First-principles data

formula	symmetry	case	functional	remark	result
monoclinic SnSiO4	C2, No. 5	-	HSE06	-	calculated band gap 4.87 eV
monoclinic Zn2MgO3	Cm, No. 8	Cm ordering, 44% unlike pairs	PBEsol	doubtful: it includes the strain energy of another functional's geometry	formation energy -1.84 eV/atom
Hf2N2FBr	-	2D form	HSE06@PBE	-	calculated smallest direct gap 3.716 eV
monoclinic Ga2TeSe	Cm, No. 8	-	PBE+D3(BJ)	-	mean electron effective mass 0.10 m_e